DFT results

Ca3In [Fm-3m], -1% biaxial strain in the (001) plane
functional: MACE-MPA-0 (machine-learned potential)
energy relative to the unstrained cell: 0.423 meV/atom
mean in-plane stress, positive in tension: -0.209 GPa

trigonal Al2 Ga1 N4 Y1 [P3m1, no. 156]
functional: GGA-PBEsol
volume: 12.4 Å³/atom

YSc2N3 [P21/m]
functional: HSE06 hybrid DFT
remark: doubtful: it includes the strain energy of another functional's geometry
energy relative to the P2/m order: -19.34 meV/atom

YSc2In2N5 [R-3m], +2% uniaxial strain along [1-100]
functional: GGA-PBEsol
remark: doubtful
electron effective mass: 0.56 m_e

AgInTe2 [I-42d]
functional: HSE06 hybrid DFT
calculated smallest direct gap: 0.847 eV
experimental value: smallest direct gap 1.12 eV (300 K, absorption)

NiPdSi2 [P21/m]
functional: GGA-PBE
volume: 13.7 Å³/atom

CuC5N3H4S [P21], at 2 GPa
functional: r2SCAN+D3(BJ)
remark: doubtful
hole mass (harmonic mean over directions): 1.546 m_e

NiCuAl2 [P4/mmm], -4.5% biaxial strain in the (110) plane, other dimensions held
functional: r2SCAN meta-GGA
density of states within about 0.2 eV of the Fermi level: 0.213 states/eV per atom
mean Fermi velocity: 9.536 10⁵ m/s

cubic Fe1 Mo4 S8 [F4̄3m, no. 216]
functional: WC
magnetic moment: 0.25 μB/atom

Pb4SSe3 [Pm], at 2 GPa
functional: DFT-LDA
calculated smallest direct gap: 0.563 eV

Th2N2BrCl [P21/m], +3% biaxial strain in the (001) plane, other dimensions held
functional: r2SCAN+rVV10
remark: doubtful
hole mass (harmonic mean over directions): 1.137 m_e

trigonal C1 Hf1 N5 Nb5 [P3m1, no. 156], at 12 GPa
functional: r2SCAN meta-GGA
change in volume: -3.869 %

rhombohedral C2 Hf5 N3 [R3̄m, no. 166]
functional: PET-MAD-S 1.6 (machine-learned potential)
elastic constant C44: 178.9 GPa
Poisson's ratio (Hill average): 0.215
longitudinal speed of sound in a polycrystal: 5.663 km/s
transverse speed of sound in a polycrystal: 3.412 km/s
elastic Debye temperature: 490.6 K

tetragonal Bi [P4/nmm, no. 129], at 1.5 GPa
functional: DFT-LDA
remark: doubtful; without LO-TO splitting
highest zone-center phonon: 64 cm-1
experimental value: Bi (rhombohedral, R-3m) at ambient pressure: highest zone-centre phonon 90 cm⁻¹ (single crystal, 300 K, Raman scattering)

trigonal ordered Sc₀.₅In₀.₅N [P3m1, no. 156]
functional: GGA-PBEsol
static dielectric constant: 13.0

PbSi4C3Ge2 [R3m]
functional: r2SCAN+rVV10
lattice constant a: 3.157 Å
lattice constant c: 52.62 Å
density: 5.492 g/cm³
mean distance to the nearest neighbour: 2.092 Å
shortest distance from Pb to its first shell of neighbours: 2.398 Å
longest distance from Pb to its first shell of neighbours: 2.398 Å

ZrTi3O8 [P2]
functional: HSE03
calculated band gap: 4.12 eV

rhombohedral As1 Ga1 [R3̄m, no. 166]
functional: r2SCAN meta-GGA
density: 5.194 g/cm³
mean distance to the nearest neighbour: 2.455 Å
lattice constant a: 4.011 Å
lattice constant c: 19.91 Å
mean distance from the As site to its 4 nearest neighbours: 2.465 Å
experimental value: As1 Ga1 (phase not stated): density 5.34 g/cm³ (single crystal, 4 K)

AlAsO4 [P3121], +1.5% biaxial strain in the (0001) plane
functional: PBE0@PBE
calculated smallest direct gap: 6.808 eV

monoclinic Cl2 Nb1 S2 [C2/m, no. 12]
functional: HSE06@PBE
calculated smallest direct gap: 2.266 eV

monoclinic C1 Ge1 O6 Pb1 [P2, no. 3], at 2.5 GPa
functional: mBJ
calculated band gap: 2.32 eV

monoclinic ordered Ga₀.₅Al₀.₅Sb [Cm, no. 8], uniaxial [010] strain of +3%
functional: r2SCAN meta-GGA
longest distance from Ga to its first shell of neighbours: 2.694 Å
mean transverse strain: -0.705 %

orthorhombic Cs1 Fe2 In9 [Cmmm, no. 65]
functional: GGA-PBE
magnetic moment: 0.00 μB/atom

orthorhombic ordered NbAs₀.₅P₀.₅ [Imm2, no. 44], uniaxial [001] strain of -1%
functional: GGA-PBE
longest distance from As to its first shell of neighbours: 2.640 Å
mean transverse strain: 0.264 %